First-principles data

[r²SCAN + spin-orbit coupling] HN2P (P2_12_12_1, No. 19), electrons: thermoelectric power at 900 K and a carrier density of 1e+18 cm⁻³ = -716 μV K⁻¹, thermoelectric power at 900 K and a carrier density of 1e+19 cm⁻³ = -518 μV K⁻¹, thermoelectric power at 900 K and a carrier density of 1e+20 cm⁻³ = -322 μV K⁻¹, thermoelectric power at 900 K and a carrier density of 1e+21 cm⁻³ = -139 μV K⁻¹